r2SCAN gives Ni interstitial in hydrogenated amorphous silicon carbonitride (a-SiCN:H, 21 at.% H) (charge -1, mean over cells' lowest sites) (remark: the glass is a bond-switching model; the guest binds to a flaw of the glass in some cells) a Bader charge of Ni of -0.14 e and a net spin moment of 1 μB.
harmonic transition-state theory on rev-vdW-DF2 gives bond cleavage in adsorbed MoF₃ yielding MoF₂* + F* on the Mo/Si termination of tetragonal MoSi₂(110) (remark: this method missed its lab check on barriers) a log10 of the forward rate constant in s⁻¹ (200 °C) of 4.9, a log10 of the forward rate constant in s⁻¹ (300 °C) of 6.3, a log10 of the forward rate constant in s⁻¹ (400 °C) of 7.2 and a log10 of the backward rate constant in s⁻¹ (300 °C, per site at unit coverages) of 7.2.
LAK on r2SCAN geometries predicts that a Ga atom (with a share of the trapped electrons; neighbours O at 1.85, 1.88 and 1.90 Å; nearest metal Zn at 2.38 Å; 2.46 Å from the defect) at an O vacancy holding one H (charge -1; as H on metal; the missing O was bonded to 2 Ga and 1 Zn; nearest metals Ga at 1.7 Å, Zn at 1.9 Å, Ga at 2.5 Å, Zn at 3.2 Å and Ga at 3.3 Å) in amorphous In-Ga-Zn oxide (In:Ga:Zn = 1:3:6) (remark: such values missed their lab check; a learned potential made the glass; it may ionize in a larger cell; metals trap two of the electrons, and in HSE06 such forms are almost never as stable as charge +1) has a quadrupole coupling C_Q of ⁷¹Ga of 12.0 MHz and a field-gradient asymmetry η of 0.84.
HSE06 ΔSCF on r2SCAN+rVV10 geometries predicts that a C atom (bonded to 3 H and C; one of 3 alike) of intact adsorbed (3-aminopropyl)triethoxysilane on SiO₂ (amorphous, dried, strained and exposed Si, free OH: 1.4/nm²) (coverage 0.69 per nm²) (remark: its lab check passed, but had no case like this; one small patch, and a learned potential made the glass; the surface is metastable, as it has a lower form) has a core-level C 1s binding energy (from the vacuum level of the adsorbate-free surface, calibrated to one measured line) of 290.98 eV.
r2SCAN+rVV10 predicts that a free-standing HfO₂ slab (parent phase: non-polar orthorhombic Pbcn, orientation: (011), cation layers: 8) (indexed on a 4.9 × 5.7 × 5.2 Å cell, with 2 H2O taken up on each face per 38 Å² cell) (remark: not checked against measurements; sensitive to the arrangement of H) has a spacing between cation layers 1 and 2 (counted from the face with the higher vacuum level) of 1.864 Å, a spacing between cation layers 2 and 3 (counted from the face with the higher vacuum level) of 1.933 Å, a spacing between cation layers 3 and 4 (counted from the face with the higher vacuum level) of 1.937 Å, a spacing between cation layers 4 and 5 (counted from the face with the higher vacuum level) of 1.912 Å, a spacing between cation layers 5 and 6 (counted from the face with the higher vacuum level) of 1.937 Å and a spacing between cation layers 6 and 7 (counted from the face with the higher vacuum level) of 1.933 Å.
transition-state theory with Eckart tunneling on PBE0-D3(BJ)//ωB97X-D3(BJ) gives the gas-phase ligand exchange NiCl2 + SiH3N(CH3)2 → Ni(N(CH3)2)Cl + SiH3Cl (remark: not checked against measurements; the pair may be trapped as a complex) a log10 of the rate constant in cm³ molecule⁻¹ s⁻¹ (100 °C, high-pressure limit) of -14.8, a log10 of the rate constant in cm³ molecule⁻¹ s⁻¹ (200 °C, high-pressure limit) of -14.7, a log10 of the rate constant in cm³ molecule⁻¹ s⁻¹ (300 °C, high-pressure limit) of -14.6 and a log10 of the rate constant in cm³ molecule⁻¹ s⁻¹ (400 °C, high-pressure limit) of -14.5.
r2SCAN gives the Taᵢ defect in alpha-alumina [#167] (net spin 1 μB at charge 0 and 2 μB at charge -1, in a metastable form at charge 0) (remark: one charge is never the lowest (negative U); the spin is unsure; from an extrapolated curve; such values missed their lab check) a relaxation energy (charge -1, from the geometry of charge 0) of 2.30 eV.
rev-vdW-DF2 predicts that the band of the scissor of AsH2 bonded to Ge (one mode per cell) at the reacting site after the step AsH3(g) → AsH2* + H* (at two bonded surface atoms (bare Ge and bare Ge)) on otherwise H-terminated Ge(110) (1.4 nm² cell) (remark: not checked against measurements; the product may have lower forms) has an infrared intensity (per cell, field normal to the surface) of 0.0 km/mol.
rev-vdW-DF2 gives OH adsorbed on Ir(211) precovered with 9.1 O per nm² (1.09 nm² cell) (remark: the layer rearranges into a higher form than its reference, and a lower one may exist; the layer has a lower arrangement that the search missed; the search may have missed a lower arrangement of the layer) a shortest bond from adsorbate O to surface Ir of 2.07 Å and a O-H bond length within the adsorbate of 0.98 Å.
TASK on r2SCAN geometries gives Zr-doped GaN (P63mc, 2.78% of Ga sites substituted, 1.2×10²¹ cm⁻³) (periodic array of neutral dopants, at the undoped r2SCAN lattice, no spin-orbit coupling) (remark: the same calculation in HSE06 missed its lab check) a rise of the absorption edge (undoped host with as many electrons in rigid bands) of 1.516 eV, an optical effective mass (undoped host with as many electrons in rigid bands) of 0.445 m_e and a unscreened plasma energy (undoped host with as many electrons in rigid bands) of 1.95 eV.
r2SCAN+rVV10 with HSE06 band edges predicts that the Liᵢ defect in ordered GeSe₀.₇₅S₀.₂₅ [#2] (an ordered alloy, with the pure elements as reservoirs) (remark: a lower state may be missing; not checked against measurements) has a formation energy with Fermi level in mid gap of -0.79 eV and a most stable charge with Fermi level in mid gap of 1 e.
r2SCAN+rVV10 gives the etch step (*N)2(*NH)SiF + HF(g) + HF(g) → (*N)(*NH)SiF2 + *NH + HF(g) (HF breaking the Si-N back bond (to *N), with a second HF as the proton's relay) on β-Si₃N₄(0001) with 6.0 × 10¹⁴ F/cm² and 6.0 × 10¹⁴ NH/cm² (1.50 nm² cell) (remark: one edge is a state of the slab's back) a highest occupied level of the slab (before the step, relative to vacuum) of -6.26 eV and a lowest unoccupied level of the slab (before the step, relative to vacuum) of -1.67 eV.
optB88-vdW//rev-vdW-DF2 predicts that the reaction HCOOH* → CHOH* + O* on Ru(0001) precovered with 2.5 acac per nm² (1.59 nm² cell, acac: acetylacetonate) (remark: the same calculation in rev-vdW-DF2 missed its lab check on clean surfaces' barriers) has an activation barrier from the adsorbed reactant of 0.70 eV and a reverse activation barrier from the separately adsorbed products of 1.47 eV.
HSE06 gives the Ge_Sb defect in ordered AlSb₀.₅As₀.₅ [#115] (an ordered alloy, with the pure elements as reservoirs) (remark: not checked against measurements) a formation energy with Fermi level in mid gap of 0.85 eV, a most stable charge with Fermi level in mid gap of -1 e and a formation energy with Fermi level at valence band top (charge -1) of 1.52 eV.
r2SCAN predicts that an O atom (bonded to 3 In and 2 Zn; 3.99 Å from the defect) at interstitial H (charge +1; as a hydroxyl; nearest metals Zn at 2.5 Å, In at 2.6 Å, In at 2.6 Å, In at 2.7 Å and In at 3.1 Å) in amorphous In-Zn oxide (In:Zn = 1:1) (remark: not checked against measurements; a learned potential made the glass; includes a lasting rearrangement of the glass; without the cell's charged background, about 0.2 eV higher per unit of positive charge; with the core hole its sign may differ) has an initial-state O 1s binding-energy shift (relative to its element's mean in the defect-free film) of -0.15 eV and an initial-state O 1s binding-energy shift (relative to the same atom without the defect) of -0.01 eV.
r2SCAN+rVV10//rev-vdW-DF2 predicts that CH₃CH₂OH(ads) → CH₂CH₂OH(ads) + H(ads) on Mo(110) at a CO precoverage of 10.7 nm⁻² (1.12 nm² cell) (remark: the same calculation in rev-vdW-DF2 missed its lab check on clean surfaces' barriers; the barrier may be too high, as the path starts above the reactants' lowest state) has an activation barrier from the adsorbed reactant of 1.07 eV, a reverse activation barrier from the separately adsorbed products of 1.02 eV, an energy of the transition state relative to the gas-phase reactant of 0.35 eV and an energy of the transition state less that on the clean surface, both relative to the gas of 0.79 eV.